Calculations on Ti₁ on bare wurtzite ZnO(10-10) with DFT-PBEsol (remark: the same calculation in r2SCAN+rVV10 missed its lab check on barriers; a lower site may have been missed; the adatom is metastable, as it's lower once it enters or rearranges the surface; it may sink or react before it hops) yield a hopping diffusion barrier in the easiest direction of 1.314 eV.
With RPBE, we obtain for one Al adatom on strained Ti(0001) (εxx = εyy = +1.5%) (remark: not checked against measurements) a hopping diffusion barrier in the easiest direction of 0.105 eV.
With DFT-PBEsol, we obtain for one Al adatom on strained Cu(111) (εxx = εyy = +3%) (remark: not checked against measurements) a hopping diffusion barrier in the easiest direction of 0.041 eV.
Calculations on an isolated Au adatom on Ag(110) with DFT-PBEsol (remark: the same calculation in r2SCAN+rVV10 missed its lab check on barriers) yield a hopping diffusion barrier in the easiest direction of 0.411 eV, a hopping diffusion barrier in the second easiest direction of 1.139 eV and a barrier for exchange with a surface atom of 0.322 eV.
Calculations on an isolated Bi adatom on Rh(110) with r2SCAN+rVV10 (remark: this method missed its lab check on barriers; the slab's magnetism may be an artefact) yield a hopping diffusion barrier in the easiest direction of 0.495 eV, a hopping diffusion barrier in the second easiest direction of 1.336 eV and a barrier for exchange with a surface atom of 1.129 eV.
Calculations on a single Co adatom on Bi-substituted Mo(110) (Bi in 1/4 of the top layer) with RPBE (remark: not checked against measurements; the adatom is metastable, as it's lower once it enters or rearranges the surface; functionals disagree on its spin; the added element's arrangement is assumed) yield a hopping diffusion barrier in the easiest direction of 1.087 eV.
With RPBE, we obtain for one Ti adatom on strained Pt(111) (εxx = εyy = +1.5%) (remark: not checked against measurements) a hopping diffusion barrier in the easiest direction of 0.262 eV.
Calculations on a single Ta adatom on monolayer h-BN under 1.5% of biaxial tension with rev-vdW-DF2 (remark: the same calculation in r2SCAN+rVV10 missed its lab check on barriers; functionals disagree on its spin) yield a hopping diffusion barrier in the easiest direction of 0.131 eV.
Calculations on an isolated O adatom on single-layer MoSe2 with rev-vdW-DF2 (remark: the same calculation in r2SCAN+rVV10 missed its lab check on barriers) yield a hopping diffusion barrier in the easiest direction of 1.795 eV.
With rev-vdW-DF2, we obtain for a single Si adatom on α-quartz SiO2(0001) with 9.7 geminal silanols per nm² (remark: the same calculation in r2SCAN+rVV10 missed its lab check on barriers; the adatom is only metastable, as it can react with the surface) a hopping diffusion barrier in the easiest direction of 0.560 eV.
With RPBE, we obtain for one Al adatom on strained Co(0001) (εxx = εyy = +1.5%) (remark: not checked against measurements) a hopping diffusion barrier in the easiest direction of 0.038 eV.
With r2SCAN+rVV10, we obtain for a single B adatom on Al(110) (remark: this method missed its lab check on barriers) a hopping diffusion barrier in the easiest direction of 0.713 eV and a hopping diffusion barrier in the second easiest direction of 1.095 eV.
With rev-vdW-DF2, we obtain for a single Cu adatom on graphene under 1.5% of biaxial tension (remark: the same calculation in r2SCAN+rVV10 missed its lab check on barriers) a hopping diffusion barrier in the easiest direction of 0.005 eV.
Calculations on a single Ru adatom on two layers of pseudomorphic Cu on W(110) with DFT-PBEsol (remark: not checked against measurements; the adatom is metastable, as it's lower once it enters or rearranges the surface; it may sink or react before it hops; the adatom is partly embedded, or the surface buckles under it; probably depends on the cell's size; functionals disagree on its spin; the added element's arrangement is assumed) yield a hopping diffusion barrier in the easiest direction of 0.411 eV.
Calculations on a single Pt adatom on bare RuO2(110) with rev-vdW-DF2 (remark: the same calculation in r2SCAN+rVV10 missed its lab check on barriers; the search for paths was incomplete; a saddle lies slightly off the traced path) yield a hopping diffusion barrier in the easiest direction of 0.831 eV and a hopping diffusion barrier in the second easiest direction of 0.896 eV.
With rev-vdW-DF2, we obtain for an isolated rhodium atom adsorbed on pristine monoclinic HfO2(-111) (remark: the same calculation in r2SCAN+rVV10 missed its lab check on barriers; the adatom is only metastable, as it can enter the surface; the adatom is metastable, as it's lower once it enters or rearranges the surface; it may sink or react before it hops) a hopping diffusion barrier in the easiest direction of 0.693 eV and a hopping diffusion barrier in the second easiest direction of 0.861 eV.
With r2SCAN+rVV10, we obtain for a single Ge adatom on monolayer 1T-SnS2 (remark: this method missed its lab check on barriers; may depend on the cell and k-mesh) a hopping diffusion barrier in the easiest direction of 0.307 eV.
Calculations on a single Co adatom on Zn-substituted Ta(110) (Zn in 1/4 of the top layer) with RPBE (remark: not checked against measurements; functionals disagree on its spin; the added element's arrangement is assumed) yield a hopping diffusion barrier in the easiest direction of 0.884 eV.
Calculations on a single Ni adatom on Si(100)-(2×1):H (1 H per Si dimer atom) with r2SCAN+rVV10 (remark: this method missed its lab check on barriers; the adatom is metastable, as it's lower once it enters or rearranges the surface; it may sink or react before it hops; it lies within the top layers, so is no ordinary adatom; the saddle lies beneath the surface) yield a hopping diffusion barrier in the easiest direction of 0.745 eV.
With rev-vdW-DF2, we obtain for a single Ir adatom on monolayer WS2 (remark: the same calculation in r2SCAN+rVV10 missed its lab check on barriers) a hopping diffusion barrier in the easiest direction of 1.095 eV.
With DFT-PBEsol, we obtain for an isolated Pd adatom on Os(0001) (remark: the same calculation in r2SCAN+rVV10 missed its lab check on barriers) a hopping diffusion barrier in the easiest direction of 0.211 eV.
With RPBE, we obtain for a S adatom on bare RuAl(110) (remark: the same calculation in r2SCAN+rVV10 missed its lab check on barriers) a hopping diffusion barrier in the easiest direction of 0.680 eV.
With r2SCAN+rVV10, we obtain for an isolated Hf adatom on Au(111) (remark: this method missed its lab check on barriers; the adatom is metastable, as it's lower once it enters or rearranges the surface) a hopping diffusion barrier in the easiest direction of 0.084 eV and a barrier for exchange with a surface atom of 0.230 eV.
With rev-vdW-DF2, we obtain for a single Rh atom adsorbed on monolayer 1T-PtSe2 (remark: the same calculation in r2SCAN+rVV10 missed its lab check on barriers) a hopping diffusion barrier in the easiest direction of 0.601 eV.